Computed values

With a hydrogen-like model (on r²SCAN's band mass), we obtain for Br on Se's site in Zn3Se2S (Cc) (remark: a hydrogen-like estimate) a defect's deepest level by HSE06, from the nearer band edge of 0.03 eV and a Br's donor level below the conduction-band bottom, by HSE06 of 0.03 eV.